## monoclinic AlNbO4 (space group C2/m), -1.5% uniaxial strain along [010]
r2SCAN results
mean transverse strain: 0.417 %

## Pb4SnS3Se2 (space group Imm2), -3% biaxial strain in the (100) plane, other dimensions held
LDA results
energy relative to the unstrained cell: 23.52 meV/atom
mean in-plane stress, positive in tension: -5.176 GPa

## Zr2TaNbO8F2 (space group P2), +1.5% biaxial strain in the (001) plane
DD-RSH-CAM results
calculated band gap: 6.26 eV

## NbPt3 (space group Pm-3m), -0.5% biaxial strain in the (001) plane
BEEF-vdW results
remark: without LO-TO splitting
highest zone-center phonon: 160 cm-1

## Mg6SeS5 (space group P-62m)
LDA results
mean electronic relative permittivity: 5.741
long-wavelength refractive index (mean over directions): 2.396
birefringence (extraordinary less ordinary index): 0.006

## PtZnAgSb (space group F-43m)
LDA results
density of states within about 0.2 eV of the Fermi level: 0.564 states/eV per atom
mean Fermi velocity: 5.558 10⁵ m/s

## Ca2CdTe2S (space group Immm), on the lattice of Ca2MgTe2S
PBEsol results
remark: without LO-TO splitting
highest zone-center phonon: 244 cm-1

## ZnAlBiTe (space group R3m)
LC-ωPBE results
calculated band gap: 5.15 eV

## HfZrSnS6 (space group P312)
LDA results
remark: doubtful: it includes the strain energy of another functional's geometry
formation energy: -1.23 eV/atom

## Ag10CoNi (space group I4/mmm)
r2SCAN results
formation energy: 0.13 eV/atom

## GeSi4 (space group I-4m2)
HSE06 results
calculated band gap: 1.06 eV
measured: Si0.8Ge0.2 (alloy, amorphous): optical gap = 1.62 eV (film, hydrogenated (a-Si1-xGex:H), glow discharge)

## Mg2CdHgTe4 (space group P3m1)
PBEsol results
bulk modulus: 39 GPa

## AlSb, +1.5% shear strain between [110] and [001]
evGW0@r²SCAN results
calculated smallest direct gap: 2.534 eV
measured: unstrained AlSb (F-43m): smallest direct gap = 2.22 eV (300 K)

## NaMg2Cd2P3 (space group R-3m)
r2SCAN results
hole mass (harmonic mean over directions): 0.198 m_e

## Ca2RuPt3 (space group R-3m)
HSE06 results
calculated band gap: 0.00 eV

## Ba2Zn2OSe2F2 (space group I4/mmm)
optB88-vdW results
calculated smallest direct gap: 1.675 eV

## WMoRuNi (space group Pmmm)
HSE06 results
remark: without LO-TO splitting
highest zone-center phonon: 248 cm-1

## YPd2Ag4 (space group I4/mmm)
r2SCAN results
density: 9.512 g/cm³
mean distance to the nearest neighbour: 2.746 Å
lattice constant a: 6.896 Å
lattice constant c: 5.383 Å
mean distance from the Y site to its 4 nearest neighbours: 2.952 Å

## YTiPtPd (space group F-43m)
MACE-MPA-0 (machine-learned potential) results
volume: 18.8 Å³/atom

## WTi2Al (space group P4_2/mmc)
PET-OMAD-S (machine-learned potential) results
elastic constant C44: 45.08 GPa
Poisson's ratio (Hill average): 0.314
longitudinal speed of sound in a polycrystal: 5.330 km/s
transverse speed of sound in a polycrystal: 2.774 km/s
elastic Debye temperature: 369.9 K

## Ruddlesden-Popper Ba2ZrO4
HSE06 results
calculated band gap: 4.60 eV

## LaRuIn5 (space group P4/mmm)
HISS+SOC results
density of states within about 0.2 eV of the Fermi level: 0.285 states/eV per atom

## ZrCuGeSi (space group P4/nmm)
MS-B86bl results
formation energy: -0.54 eV/atom

## ReCrB2 (space group Amm2)
AM05 results
formation energy: -0.42 eV/atom

## CdIn4Sb4S (space group R3m)
HISS results
volume: 32.7 Å³/atom

## MgCd2Zn2O5 (space group R3m), -1% biaxial strain in the (10-10) plane
HISS results
calculated band gap: 2.62 eV

## ZnO (space group F-43m), -1.6% uniaxial strain along [110]
PBEsol results
lowest optical phonon at the zone centre (negative if imaginary): 383.3 cm⁻¹

## Ca2Mn3As2O2 (space group I-4m2)
SOGGA results
magnetic moment: 0.41 μB/atom

## MgScHf2N (space group P4/mmm)
optB88-vdW results
formation energy: -0.86 eV/atom

## Pt6CuSb (space group Fm-3m)
optB88-vdW results
remark: doubtful: it includes the strain energy of another functional's geometry
formation energy: -0.02 eV/atom

## LaCo2Ga2B (space group P4/mmm), +2.25% shear strain between [100] and [001]
PBEsol results
magnetic moment: 0.23 μB/atom

## Sr2O5I (space group C2)
r²SCAN+D3(BJ)-ATM results
formation energy: -1.87 eV/atom